Calculated properties

[r2SCAN] vanadium aluminum carbide (P63/mmc), interstitial Cl, energetically preferred site, Cl with 3 Al and 2 V neighbors (remark: rough, from a coarse k-mesh): relaxation volume ΔV_rel = 15.6 Å3
[r2SCAN] ordered Hf0.5Zr0.5O2 (Pc), complex formed by an Al atom occupying a Zr lattice site and a Ta atom occupying a Hf lattice site, atomically ordered alloy, global-minimum geometry for each charge state q (remark: not checked against measurements): V_rel (q = 0) = -6.3 Å3, strain derivative of the formation energy in charge state 0 under tensile biaxial strain in the (001) plane = 111 meV/%, slope of defect formation energy vs. axial tensile strain, uniaxial stress in the [100] direction, q = 0 = -15 meV/%
[r2SCAN] CoSi2 (Fm-3m), F trapped at a vacancy of Co, F next to 2 Si (remark: rough, from a coarse k-mesh): relaxation volume ΔV_rel = 6.6 Å3
[DD-r2SCAN] quartz (silica) (P3221), complex formed by an Al atom occupying a Si lattice site and a S atom occupying an O lattice site, minimum-energy configuration at every charge state (remark: not checked against measurements): V_rel (q = 0) = 23.5 Å3
[r2SCAN] niobium trialuminide (I4/mmm), S interstitial migration, highest saddle on the diffusion path lying in the (001) plane, nearest neighbours of S: 4 Al, 2 Nb, host Al displaced from lattice positions (remark: rough, from a coarse k-mesh): relaxation volume ΔV_rel = 23.4 Å3
[r2SCAN] polar orthorhombic hafnium oxide (Pca21), complex formed by a Ti atom occupying a Hf lattice site and interstitial H, minimum-energy configuration at every charge state (remark: not checked against measurements): V_rel (q = 0) = -0.3 Å3
[DD-r2SCAN] wurtzite ZnO (P63mc), N on O's site next to Si on Zn's site, in its lowest form at each charge (remark: not checked against measurements): relaxation volume ΔV_rel of the +1 charge state, Fermi energy at the valence band edge = -3.3 Å3, charge-state +1 relaxation volume, Fermi level pinned to the conduction band edge = -0.8 Å3, dΔE_f/dε for (001) in-plane biaxial strain (positive in tension), q = +1, εF = 0 at the VBM = 26 meV/%, dE_f/dε for uniaxial stress ∥ [100] (ε > 0 in tension, q = +1, EF = E_VBM, min. over orientations) = 7 meV/%, upper limit over orientations of the formation energy vs. tensile strain slope, uniaxial stress along [100], charge +1, Fermi energy at the valence band edge = 7 meV/%
[DD-r2SCAN] α-alumina, complex formed by a Ga atom occupying an Al lattice site and a La atom occupying an Al lattice site, minimum-energy configuration at every charge state (remark: not checked against measurements): V_rel (q = 0) = 20.7 Å3, strain derivative of the formation energy in charge state 0 under tensile biaxial strain in the (001) plane = -740 meV/%, lowest slope of formation energy vs. tensile strain among defect orientations, uniaxial stress along [100], charge 0 = -265 meV/%, strain sensitivity of the defect formation energy under [100] uniaxial tensile stress, signed maximum over orientations (q = 0) = -259 meV/%
[DD-r2SCAN] 2H-aluminum nitride, complex formed by an Y atom occupying an Al lattice site and a vacancy on the N sublattice, minimum-energy configuration at every charge state (remark: not checked against measurements): V_rel (q = 0) = 9.8 Å3, strain derivative of the formation energy in charge state 0 under tensile biaxial strain in the (001) plane = -196 meV/%, lowest slope of formation energy vs. tensile strain among defect orientations, uniaxial stress along [100], charge 0 = -94 meV/%, strain sensitivity of the defect formation energy under [100] uniaxial tensile stress, signed maximum over orientations (q = 0) = -22 meV/%
[r2SCAN] zinc-blende InP (F-43m), interstitial Ta, in the lowest form on its migration path (remark: this method missed its lab check): relaxation volume ΔV_rel of the +4 charge state, Fermi energy at the valence band edge = 35.0 Å3, charge-state +4 relaxation volume, Fermi level pinned to the conduction band edge = 89.7 Å3
[RPBE] silver (Fm-3m), complex formed by substitutional Ga and a vacancy, in the lowest-lying minimum on its diffusion path (remark: the same calculation in PBEsol missed its lab check): relaxation volume ΔV_rel = -6.6 Å3
[r2SCAN] rhenium (P63/mmc), N bound to a monovacancy, nearest neighbors of N: 5 Re (remark: rough, from a coarse k-mesh): relaxation volume ΔV_rel = 0.7 Å3